Simulation summary

Calculations on an O atom (of a hydroxyl; neighbours Zn at 2.10 Å (which has 5 O), In at 2.12 Å (6 O), In at 2.25 Å (6 O); H at 0.975 Å; 0.98 Å from the defect) at interstitial H (charge -1; as a hydroxyl; nearest metals Zn at 2.1 Å, Ga at 2.4 Å, In at 2.5 Å, Zn at 2.6 Å and Zn at 2.7 Å) in amorphous InGaZnO4 with r2SCAN (remark: not checked against measurements; a learned potential made the glass; metals trap two of the electrons, and in HSE06 such forms are almost never as stable as charge +1; includes a lasting rearrangement of the glass; without the cell's charged background, about 0.2 eV higher per unit of positive charge; with the core hole its sign may differ) yield an initial-state O 1s binding-energy shift (relative to its element's mean in the defect-free film) of 0.92 eV and an initial-state O 1s binding-energy shift (relative to the same atom without the defect) of 1.35 eV.